Simulation summary

Ac2Co15Br2 (P-3) was studied in r2SCAN meta-GGA, where its misfit strain for the best simple symmetry-preserving match to hexagonal BN(0001) equals 1 %.